Computed values

When α-Ta2C (space group P-3m1) is calculated with DFT-PBEsol, the shear modulus of elasticity is 146 GPa and the Young's modulus is 371 GPa.